{"compound": "Zn2Ba2AsSbF2", "space_group": "#99", "system": "gold atom occupying a zinc lattice site, 1 in 8", "method": "r2SCAN+SOC", "substitution energy [eV]": 0.52}
{"compound": "KNa2YCl6", "space_group": "R3", "system": "O substituting for Cl (site 1 of 2), 1 in 18", "method": "r2SCAN+D3(BJ)-ATM", "remark": "doubtful: it includes the strain energy of another functional's geometry", "substitution energy [eV]": 2.33}
{"compound": "BeGeAs2", "space_group": "I-42d", "system": "Te substituting for As, 1 in 20", "method": "HSE06", "remark": "doubtful: it includes the strain energy of another functional's geometry", "substitution energy [eV]": 1.44}
{"compound": "chalcostibite copper antimony disulphide", "space_group": "#62", "system": "titanium atom occupying a copper lattice site, 1 in 8", "method": "r2SCAN+rVV10", "remark": "doubtful: it includes the strain energy of another functional's geometry", "substitution energy [eV]": -0.61}